* reaction Ni(iPr-amd)2* → Ni(CH3CH(CH2)NC(CH3)NCH(CH3)CH3)(iPr-amd)* + H* on Al/Ni-terminated NiAl(110) precovered with 0.6 iPr-amd per nm², 1.64 nm² cell, iPr-amd: N,N'-diisopropylacetamidinate: optB88-vdW//rev-vdW-DF2 (remark: the same calculation in rev-vdW-DF2 missed its lab check on clean surfaces' barriers) ETS relative to the gas-phase reactant -0.97 eV
* the reaction CH3C(CH3)C(CH3)CH3* → CH3C(CH2)C(CH3)CH3* + H* on Ru(0001): RPBE//rev-vdW-DF2 ETS relative to the gas-phase reactant 1.02 eV
* hydrogen loss from adsorbed Si₃H₈ (Si₃H₈* → SiH₃SiHSiH₃* + H*) on the Ni/Si-terminated NiSi(010) slab with bulk axes b < a < c: optB88-vdW//rev-vdW-DF2 (remark: the same calculation in rev-vdW-DF2 missed its lab check; further bonds break past the saddle) ETS relative to the gas-phase reactant -1.32 eV
* reaction Mo((CH3)3CN)2(N(CH3)2)2* → Mo(CH3C(CH2)(CH3)N)((CH3)3CN)(N(CH3)2)2* + H* on Mo(110) precovered with 11.4 Si per nm², 1.75 nm² cell: RPBE//rev-vdW-DF2 ETS relative to the gas-phase reactant 2.57 eV, ETS(covered) − ETS(clean), both relative to the gas phase 2.06 eV